Q: What does r²SCAN give for an O atom (bonded to 1 In, 1 Ga and 1 Zn; 3.79 Å from the defect) at an O vacancy holding two H (charge +2; as one H on metal and a hydroxyl; the missing O was bonded to 1 In, 1 Ga and 1 Zn; nearest metals In at 2.0 Å, Ga at 2.0 Å, Zn at 2.5 Å, Zn at 2.9 Å and Ga at 2.9 Å) in a-InGaZnO₄ model prepared by cooling at 3 K/ps (remark: such values missed their lab check; a learned potential made the glass)?
A: The ¹⁷O quadrupolar coupling constant C_Q is 3.34 MHz and the quadrupole asymmetry parameter η is 0.29.

Q: What does HSE06 on r²SCAN geometries give for an O atom (bonded to 4 Zn; 3.68 Å from the defect) at interstitial H (charge -1; as a hydroxyl; nearest metals Zn at 2.4 Å, Zn at 2.5 Å, Zn at 2.6 Å, Zn at 2.6 Å and Zn at 2.7 Å) in a-In-Zn-O (cation ratio In:Zn = 1:3) (remark: such values missed their lab check; a learned potential made the glass; it may ionize in a larger cell; metals trap two of the electrons, and in HSE06 such forms are almost never as stable as charge +1)?
A: The ¹⁷O quadrupolar coupling constant C_Q is 3.56 MHz.

Q: What does r²SCAN give for an O atom (bonded to 2 In and 2 Zn; 3.26 Å from the defect) at interstitial H (charge -1; as H on metal; nearest metals Ga at 1.6 Å, Zn at 1.9 Å, Zn at 2.3 Å, In at 3.0 Å and Zn at 3.2 Å) in amorphous In-Ga-Zn oxide (In:Ga:Zn = 1:1:2) (remark: such values missed their lab check; a learned potential made the glass; usually not the lowest form at this charge; includes a lasting rearrangement of the glass)?
A: The ¹⁷O quadrupolar coupling constant C_Q is 2.38 MHz and the quadrupole asymmetry parameter η is 0.89.

Q: What does LAK on r²SCAN geometries give for an O atom (bonded to 1 In, 1 Ga and 1 Zn; 3.92 Å from the defect) at an O vacancy (charge +2; the missing O was bonded to 2 Ga and 1 Zn; nearest metals Zn at 2.2 Å, Ga at 2.3 Å, Ga at 2.3 Å, Ga at 3.0 Å and Ga at 3.2 Å) in amorphous In-Ga-Zn oxide (In:Ga:Zn = 1:2:1) (remark: such values missed their lab check; a learned potential made the glass)?
A: The ¹⁷O quadrupolar coupling constant C_Q is 4.16 MHz.